## pyrochlore lanthanum stannate, Na on the Sn site, 1/8 substitution
HSE06 results
calculated widest gap near the Fermi level: 3.123 eV
calculated gap between filled and empty levels: 0.000 eV
net spin moment of the cell: 3 μB
largest spin moment on one atom: 0.467 μB
measured: undoped La2Sn2O7 (cubic, Fd-3m): optical gap = 3.93 eV (hydrothermal powder, 13 nm crystallites, from absorption edge, UV-vis diffuse reflectance)

## Cr$_{8}$Ru in I4/mmm, #139
AM05 results
density of states within about 0.4 eV of the Fermi level: 1.028 states/eV per atom

## titanium(IV) sulfide in I4$_{1}$/amd, #141, Mo on the Ti site, 1/8 substitution
LDA results
calculated gap between filled and empty levels: 0.000 eV

## V$_{5}$GaGe$_{2}$ in I4/mcm, #140
HSE06 results
remark: doubtful: it includes the strain energy of another functional's geometry
energy of formation: -0.4 eV per atom